Simulation summary

Calculations on an ordered alloy with Au on 1 of 16 W sites in W (Im-3m, no. 229) (charge-neutral W15Au cell with Pm-3m symmetry, uniaxial tensile loading along [100], all other stress components relaxed to zero) with DFT (PBEsol) (remark: not checked against measurements; the functionals may not fail in the same way; earlier instabilities weren't tested) yield an ideal tensile strength σ_ideal at the first Cauchy stress maximum of 19.9 GPa, an engineering strain at the peak of the tensile stress–strain curve of 10 % and a relative change in theoretical tensile strength σ_th vs. the pure host of -33.4 %.